Calculated properties

Crystal & Case & Theory & Remark & Result \\
\hline
Ba-substituted polar orthorhombic HfO$_2$ with Ba on 9.38% of cation sites and 4.69% of the O sites vacant to compensate it & 0 GPa, one Hf$_{29}$Ba$_3$O$_{61}$ quasirandom supercell, lowest of the unconstrained ferroelectric switching paths found, 32 formula units & r²SCAN+rVV10 & a more distorted form of the stress-free polar phase is lower & transition-state volume per cation 34.30 Å^3; calculated electronic band gap (at the transition state) 3.7 eV \\
HfO$_2$ in the polar orthorhombic Pca2_1 structure with Y replacing 6.25% and Ti replacing 3.12% of the cations, charge-balanced by vacancies on 1.56% of the O sites & 0 GPa, one Hf$_{29}$Y$_2$TiO$_{63}$ quasirandom supercell, lowest of the unconstrained ferroelectric switching paths found, 32 formula units & r²SCAN+rVV10 & - & transition-state volume per cation 33.28 Å^3; calculated electronic band gap (at the transition state) 3.6 eV \\
Y-substituted wurtzite Al$_{0.75}$Sc$_{0.25}$N (2.08% cation-site substitution) & fully relaxed, single Al$_{35}$Sc$_{12}$YN$_{48}$ SQS & r²SCAN+rVV10 & - & volume per cation 22.70 Å^3; c/a lattice parameter ratio 1.552; mean u parameter 0.3912 \\
Y-substituted polar orthorhombic ZrO$_2$ with Y on 6.25% of cation sites and 1.56% of the O sites vacant to compensate it & -2% biaxially strained (001) film, disorder represented by a single Zr$_{30}$Y$_2$O$_{63}$ SQS, concerted polarization flip along the tetragonal pathway & r²SCAN+rVV10 & - & transition-state volume per cation 33.32 Å^3; calculated electronic band gap (at the transition state) 4.0 eV \\
La-substituted wurtzite Al$_{0.83}$Sc$_{0.17}$N (12.5% cation-site substitution) & fully relaxed, single Al$_{34}$Sc$_8$La$_6$N$_{48}$ SQS & r²SCAN+rVV10 & - & volume per cation 24.13 Å^3; c/a lattice parameter ratio 1.557; mean u parameter 0.3902 \\
wurtzite GaN with Sc on 25% of the cation sites & (0001) film at -2% biaxial strain, one quasi-random Ga36Sc12N48 cell, lowest unconstrained path found for polarization reversal in 48 formula units & r²SCAN+rVV10 & - & transition-state volume per cation 24.02 Å^3; c/a (TS) 1.690; calculated electronic band gap (at the transition state) 2.7 eV \\
Mg-substituted wurtzite BeO (4.17% cation-site substitution) & fully relaxed, single Be$_{46}$Mg$_2$O$_{48}$ SQS & r²SCAN+rVV10 & - & volume per cation 14.00 Å^3; c/a lattice parameter ratio 1.620; mean u parameter 0.3782 \\
NaCl-type Ga$_{0.75}$Sc$_{0.25}$N with Lu substituting 16.7% of the cations & fully relaxed, single Ga$_{28}$Sc$_{12}$Lu$_8$N$_{48}$ SQS & r²SCAN+rVV10 & - & volume per cation 21.21 Å^3 \\
zinc blende ZnO with Mg on 16.7% of the cation sites & stress-free, one quasi-random Zn40Mg8O48 cell & r²SCAN+rVV10 & - & volume per cation 23.40 Å^3 \\
tetragonal (P42/nmc) Hf0.5Zr0.5O2 with Ga on 12.5% of the cation sites and compensating vacancies on 3.12% of the O sites & clamped to the polar phase's (111) plane at 0% biaxial strain, in its own lowest orientation, one quasi-random Hf14Zr14Ga4O62 cell & r²SCAN+rVV10 & the tetragonal cell is distorted, and is tetragonal only on average & volume per cation 33.10 Å^3; mean biaxial stress (tension positive) 1.3 GPa \\
t-HfO$_2$ (space group P42/nmc) with 3.12% Sn on cation sites and 1.56% uncompensated V_O per O site & fully relaxed, single Hf$_{31}$SnO$_{63}$ SQS & r²SCAN+rVV10 & - & volume per cation 33.08 Å^3 \\
non-polar orthorhombic (Pbcn) HfO2 with N on 6.25% of the anion sites and compensating vacancies on 3.12% of the O sites & Hf$_{32}$O$_{58}$N$_4$ cell at its equilibrium lattice parameters & r²SCAN+rVV10 & - & volume per cation 36.17 Å^3 \\
Sc-substituted polar orthorhombic HfO$_2$ with Sc on 6.25% of cation sites and 1.56% of the O sites vacant to compensate it & (001)-oriented film at -1% biaxial strain, single Hf$_{30}$Sc$_2$O$_{63}$ special quasirandom structure & r²SCAN+rVV10 & - & volume per cation 32.68 Å^3; ⟨δ$_{polar}$⟩ of the anions from fluorite sites 0.279 angstrom; mean biaxial stress (tension positive) -4.9 GPa \\
monoclinic (P21/c) ZrO2 with Al on 6.25% of the cation sites and compensating vacancies on 1.56% of the O sites & clamped to the polar phase's (001) plane at +1% biaxial strain, in its own lowest orientation, one quasi-random Zr30Al2O63 cell & r²SCAN+rVV10 & - & volume per cation 34.52 Å^3; mean biaxial stress (tension positive) -3.2 GPa \\
ZrO$_2$ in the polar orthorhombic Pca2_1 phase & film orientation (111), biaxial strain 0%, switching mode uniform, path via Pbcm with O through the cation planes & r²SCAN+rVV10 & - & transition-state volume per cation 33.28 Å^3; calculated electronic band gap (at the transition state) 4.5 eV \\
wurtzite-type GaN & film orientation (0001), biaxial strain -1%, switching path: uniform, via layered hexagonal & r²SCAN+rVV10 & - & transition-state volume per cation 22.13 Å^3; c/a (TS) 1.643; calculated electronic band gap (at the transition state) 2.7 eV \\